DFT results

compound & case & functional & remark & result \\
\hline
a-In-Ga-O (cation ratio In:Ga = 1:5) & metal atom (of those within 4 Å) whose 1s level changes most at interstitial H (charge +1) & HSE06 on r2SCAN geometries & such values missed their lab check, which had only other elements; a learned potential made the glass; some sites include a lasting rearrangement of the glass & mean abs(C_Q) of ¹¹⁵In over 8 sites where the atom is In 259 MHz; unsigned quadrupolar coupling C_Q of the ¹¹⁵In nucleus, lowest value among 8 sites where the species is In 197 MHz; ¹¹⁵In nuclear quadrupole coupling constant C_Q (absolute value, maximum over 8 indium sites) 377 MHz; variability (1 SD) in the magnitude of the ¹¹⁵In QCC (C_Q) across 8 In-occupied sites 59 MHz; absolute value of C_Q(¹¹⁵In), averaged over the 3 sites with 5-fold oxygen coordination 236 MHz; absolute value of C_Q(¹¹⁵In), averaged over the 5 sites with 6-fold oxygen coordination 273 MHz \\
amorphous In-Ga-Zn oxide (In:Ga:Zn = 1:1:2) & metal atom (of those within 4 Å) whose 1s level changes most at an O vacancy (charge +2) & r²SCAN & such values missed their lab check, which had only other elements; a learned potential made the glass; most sites include a lasting rearrangement of the glass & mean abs(C_Q) of ¹¹⁵In over 7 sites where the atom is In 298 MHz; unsigned quadrupolar coupling C_Q of the ¹¹⁵In nucleus, lowest value among 7 sites where the species is In 176 MHz; ¹¹⁵In nuclear quadrupole coupling constant C_Q (absolute value, maximum over 7 indium sites) 380 MHz; variability (1 SD) in the magnitude of the ¹¹⁵In QCC (C_Q) across 7 In-occupied sites 73 MHz \\